Compound; System; Theory; Remark; Result
unsupported slab model of β-Ga₂O₃(001) built from 6 cation layers of the C2/m crystal; indexed on a 12.2 × 3.0 × 5.8 Å cell, 2×1 cell, with 1 × (3 O replaced by 2 N) on each face per 37 Å² cell; r2SCAN+rVV10; not checked against measurements; "cation interlayer distance d_1,2, counted from the surface and averaged over the two sides of the slab 2.651 Å; cation interlayer distance d_2,3, counted from the surface and averaged over the two sides of the slab 2.957 Å; cation interlayer distance d_3,4, counted from the surface and averaged over the two sides of the slab 2.732 Å"
freestanding (010)-oriented HfO₂ thin film 6 cation layers thick, cut from the ferroelectric orthorhombic Pca2_1 phase; c as the polar axis, biaxial strain of -1.5%, no adsorbates; r2SCAN+rVV10; not checked against measurements; "cation interlayer distance d_1,2, counted from the surface and averaged over the two sides of the slab 2.603 Å; cation interlayer distance d_2,3, counted from the surface and averaged over the two sides of the slab 2.703 Å; cation interlayer distance d_3,4, counted from the surface and averaged over the two sides of the slab 2.362 Å"
a free-standing (01-12) film of 8 cation layers cut from α (corundum, R-3c) Al2O3; indexed on a 4.8 × 4.8 × 13.0 Å cell, in-plane lattice relaxed, with areas as cut, bare; r2SCAN+rVV10; not checked against measurements; "cation interlayer distance d_1,2, counted from the surface and averaged over the two sides of the slab 1.281 Å; cation interlayer distance d_2,3, counted from the surface and averaged over the two sides of the slab 2.116 Å; cation interlayer distance d_3,4, counted from the surface and averaged over the two sides of the slab 1.408 Å; cation interlayer distance d_4,5, counted from the surface and averaged over the two sides of the slab 2.060 Å"
free-standing Hf₀.₅Zr₀.₅O₂ slab (parent phase: tetragonal P42/nmc, orientation: (101), cation layers: 5); Miller indices referred to a 3.6 × 3.6 × 5.2 Å cell, alternating Hf and Zr planes, 1 O each replaced by 2 Cl per surface per 45 Å² cell; r2SCAN+rVV10; not checked against measurements; "cation interlayer distance d_1,2, counted from the surface and averaged over the two sides of the slab 2.950 Å; cation interlayer distance d_2,3, counted from the surface and averaged over the two sides of the slab 2.946 Å"
freestanding (010)-oriented ZrO₂ thin film 3 cation layers thick, cut from the ferroelectric orthorhombic Pca2_1 phase; without surface passivation, polar axis along [001]; r2SCAN+rVV10; "not checked against measurements; it may have no barrier to the lower form; only metastable"; "interlayer separation Δz between cation planes 1 and 2 (plane 1 on the higher-vacuum-level side) 2.659 Å; interlayer separation Δz between cation planes 2 and 3 (plane 1 on the higher-vacuum-level side) 2.320 Å"
8-cation-layer free-standing (100) slab of NaCl-type MgO (Fm-3m); 2×2 lateral supercell (A = 35 Å²), top and bottom surfaces each carrying 2 HCl; r2SCAN+rVV10; "not checked against measurements; sensitive to the arrangement of H"; "interlayer separation Δz between cation planes 1 and 2 (plane 1 on the higher-vacuum-level side) 2.180 Å; interlayer separation Δz between cation planes 2 and 3 (plane 1 on the higher-vacuum-level side) 2.082 Å; interlayer separation Δz between cation planes 3 and 4 (plane 1 on the higher-vacuum-level side) 2.097 Å; interlayer separation Δz between cation planes 4 and 5 (plane 1 on the higher-vacuum-level side) 2.093 Å; interlayer separation Δz between cation planes 5 and 6 (plane 1 on the higher-vacuum-level side) 2.097 Å; interlayer separation Δz between cation planes 6 and 7 (plane 1 on the higher-vacuum-level side) 2.089 Å"
10-cation-layer free-standing (112̄0) slab of hexagonal wurtzite ZnO (P63mc); NH₃ coverage of 1 per 29 Å² on each side; r2SCAN+rVV10; not checked against measurements; "cation interlayer distance d_1,2, counted from the surface and averaged over the two sides of the slab 1.440 Å; cation interlayer distance d_2,3, counted from the surface and averaged over the two sides of the slab 1.666 Å; cation interlayer distance d_3,4, counted from the surface and averaged over the two sides of the slab 1.592 Å; cation interlayer distance d_4,5, counted from the surface and averaged over the two sides of the slab 1.627 Å; cation interlayer distance d_5,6, counted from the surface and averaged over the two sides of the slab 1.604 Å"
a free-standing (110) film of 10 cation layers cut from anatase (I41/amd) TiO2; bare; r2SCAN+rVV10; not checked against measurements; "cation interlayer distance d_1,2, counted from the surface and averaged over the two sides of the slab 0.772 Å; cation interlayer distance d_2,3, counted from the surface and averaged over the two sides of the slab 1.687 Å; cation interlayer distance d_3,4, counted from the surface and averaged over the two sides of the slab 1.105 Å; cation interlayer distance d_4,5, counted from the surface and averaged over the two sides of the slab 1.521 Å; cation interlayer distance d_5,6, counted from the surface and averaged over the two sides of the slab 1.171 Å"